DFT results

| compound | space group | system | functional | result |
|---|---|---|---|---|
| orthorhombic WMoN2 | Pmm2, No. 25 | (010) plane strained biaxially by +2%, remaining dimensions unchanged | DFT-PBE | density of states within about 0.2 eV of the Fermi level 0.567 states/eV per atom; mean Fermi velocity 5.028 10⁵ m/s; energy relative to the unstrained cell 19.02 meV/atom; mean in-plane stress, positive in tension 14.30 GPa |
| trigonal GaGe2SbTe5 | P3m1, No. 156 | - | r2SCAN+rVV10 | density of states within about 0.2 eV of the Fermi level 0.255 states/eV per atom |
| orthorhombic WMoFeB2 | Cmmm, No. 65 | - | DFT-PBEsol | density of states within about 0.2 eV of the Fermi level 0.520 states/eV per atom; spin polarisation near the Fermi level -36.17 %; largest spin moment on one atom 1.534 μB |
| cubic perovskite BaMoO3 | - | - | DFT-PBE | density of states within about 0.2 eV of the Fermi level 0.398 states/eV per atom |